{"compound": "chalcopyrite magnesium silicon nitride", "system": "uniaxial [110] strain of +4.5%", "method": "DFT-PBEsol", "total energy per atom referenced to zero strain [meV atom⁻¹]": 10.99, "σ_uniaxial (tensile > 0) [GPa]": 7.295}
{"compound": "RbK2H2F", "space_group": "I4/mmm", "system": "+1.5% biaxial strain in the (001) plane", "method": "DFT (r2SCAN)", "total energy per atom referenced to zero strain [meV atom⁻¹]": 1.424, "average of the two in-plane principal stresses (tension taken as positive) [GPa]": 0.654}
{"compound": "tetragonal Ge9Si", "space_group": "I-4m2", "system": "uniaxial [110] strain of +0.8%", "method": "Tersoff (force field)", "total energy per atom referenced to zero strain [meV atom⁻¹]": 0.512, "σ_uniaxial (tensile > 0) [GPa]": 0.922}
{"compound": "trigonal AlBP2", "space_group": "P3m1", "system": "uniaxial [11-20] strain of +2%", "method": "PBEsol+D3(BJ)", "total energy per atom referenced to zero strain [meV atom⁻¹]": 3.376, "σ_uniaxial (tensile > 0) [GPa]": 3.569}